Simulation summary

crystal, symmetry, case, theory, remark, result
splitting of SiH3N(CH3)2* into co-products N(CH3)2* and SiH3* on the (111) face of molybdenum, -, -, RPBE//rev-vdW-DF2, it probably has a faster way to split; no saddle was found on the path, "energy of the highest point on the proposed path relative to the adsorbed reactant 0.52 eV; top of the proposed energy profile, with the gas-phase reactant as the zero of energy -0.65 eV"
hydroxyl-covered monoclinic HfO2(001) with 7.6 bridged OH groups per nm², -, "band of the skeletal bend at Hf bonded to six O (mixed with the skeletal bend at Mo bonded to Cl and five O; Mo-O stretch of O bonded to two Hf and Mo; one mode per cell) at the reacting site after the step O-H* + MoO2Cl2 → O-MoO2Cl* + HCl, 1.1 nm² supercell", DFT-PBEsol, "not checked against measurements; the product may have lower forms; less sure, as it couples to atoms that were held", IR band intensity per simulation cell (electric field along the surface normal) 19 km/mol
amorphous Ga-Zn oxide (Ga:Zn = 1:5), -, "O atom (of a hydroxyl; neighbours Zn at 2.01 Å (which has 4 O), Zn at 2.05 Å (4 O), Zn at 2.16 Å (4 O); H at 1.002 Å; 1.0 Å from the defect) at interstitial H (charge +1; as a hydroxyl; nearest metals Zn at 2.3 Å, Zn at 2.3 Å, Zn at 2.4 Å, Zn at 2.6 Å and Zn at 2.9 Å)", r2SCAN with half a core hole, such values missed their lab check; a learned potential made the glass, O K-edge absorption onset shift relative to the same atom without the defect 1.76 eV; O K-edge NEXAFS centroid shift referenced to the same atom without the defect 1.45 eV
oxygen vacancy (V_O) in amorphous indium gallium oxide with In:Ga = 1:5, -, "site-averaged, N = 15, O-site neighbors: 3 Ga", DFT-HSE06, a learned potential made the glass; not checked against measurements; the RPA puts such levels lower in energy, (2+/0) thermodynamic transition level below the conduction band edge -0.04 eV
diamond cubic Si, Fd-3m, "Pt on Si's site next to Sn on Si's site, charge +1, spin 1/2, about Cs symmetry, nucleus: Si with 4 Si at 2.35 to 2.36 Å, 3.77 Å from the atom with the most spin", DFT-HSE06, the isotropic part lacks core polarization, isotropic HFCC of ²⁹Si -10.3 MHz; b(²⁹Si) (A∥ = a + 2b) -2.84 MHz
BaSnO3, No. 221, "(100) facet, cubic perovskite structure, 16.5 Å slab, relaxed in the 1×1 cell, cut between atomic planes 2.07 Å apart, with Ba and O outermost on one side and Sn and O on the other, on the side cut with Sn and O outermost, for the Sn atom 0.01 Å below the outermost atom", DFT-r2SCAN, may depend on the slab's thickness, atomic displacement along the outward surface normal from the bulk-truncated position -0.05 angstrom; in-plane displacement from the bulk position 0.00 angstrom; q_Bader 2.45 e; nearest Sn–O separation 2.023 angstrom
"Ru(0001), with a quarter layer of O in hcp hollows (2×2)", -, "Cl atom (bonded to Ge, and to Ru of the surface) of intact adsorbed GeCl4, coverage 0.99 per nm²", PBEsol ΔSCF on r2SCAN+rVV10 geometries, "its lab check passed, but had no case like this; at best metastable, as a reacted form is lower", "Cl 2p3/2 core-level binding energy (CLBE, Fermi-level reference, aligned to one measured peak) 199.50 eV"
adsorbate-free Al(111) surface, -, "ordered monolayer of the phosphonic acid C11H25O3P (R-PO(OH)2 → RPO3H* + ½ H2, R = undecyl), surface density 3.63 molecules per nm², 1 in each cell", optB88-vdW on rev-vdW-DF2 geometries, not checked against measurements; noisy by about 0.05 eV, work function Φ of the uncoated substrate 4.23 eV
monoclinic HfO2(001)/amorphous SiO2 stack, -, Si atom (bonded to 3 O at 1.60 to 1.63 Å and 1 Si at 2.37 Å; 1.3 Å from the defect's centre; 4.0 Å into the amorphous SiO2 from the interface) at an O vacancy (charge 0; 4.6 Å into the amorphous SiO2 from the interface) in a stack, HSE06 ΔSCF, atoms' shifts narrowly missed their lab check; one small model of the interface; the frozen core made Si's shifts 12% too large in test molecules, Si 2p CLS vs. the same atom with the defect absent -0.74 eV
"two MoSSe layers sliding from AbA BcB to AbA CaC stacking, the top one S-Mo-Se and the bottom one Se-Mo-S from below", -, "under -4% biaxial strain, stacking listed bottom to top, anions in uppercase", optB86b-vdW, not checked against measurements; sensitive to the choice of valence shells, shear domain wall energy (Frenkel-Kontorova model) 1.027 eV/nm; tensile domain wall energy γDW from the Frenkel-Kontorova model 1.631 eV/nm; tensile domain wall width (Frenkel-Kontorova model) 7.05 nm
TiB2, No. 191, "Nb substitutional on Ti, chemical potentials bounded by the elemental phases or spontaneous vacancy formation, competing compounds not considered", RPBE on r2SCAN geometries, not checked against measurements; may not be converged with the cell's size, "Nb impurity formation energy in the Ti-rich limit, referenced to bulk Nb 0.70 eV; Nb impurity formation energy in the B-rich limit, referenced to bulk Nb -2.41 eV"
HfZrO4, Pc, "F on O's site next to Sr on Hf's site, polar orthorhombic phase, Hf and Zr in alternate (001) planes, charge 0, spin 1/2, on the O site with 2 Hf and 1 Zr at a mean 2.11 Å, about C1 symmetry, nucleus: Zr with 7 O at 2.06 to 2.21 Å, 3.18 Å from the atom with the most spin", r2SCAN on HSE06 geometries, this charge is never the stable one; the defect's images may have set the spin's place; the isotropic part is numerically unsure by about 3 MHz; the isotropic part lacks core polarization; in a test radical the isotropic part was over 25% off the all-electron value, a_iso(⁹¹Zr) 5.73 MHz